DFT results

Sn-doped GaN (P63mc, 2.78% of N sites substituted, 1.2×10²¹ cm⁻³), neutral dopants on a regular lattice, r2SCAN cell of the dopant-free crystal, SOC off by LAK on r²SCAN geometries (remark: not checked against measurements) → theoretical mean energy of the minority-spin Sn p level in the gap above the valence band edge 1.80 eV, theoretical bottom of the minority-spin Sn p level in the gap above the valence band edge 1.36 eV, theoretical upper edge of the minority-spin Sn p in-gap level relative to the VBM 2.37 eV, percent occupancy of the minority-spin Sn p level in the forbidden gap 67 %, Sn weight of the minority-spin Sn p gap level 35 %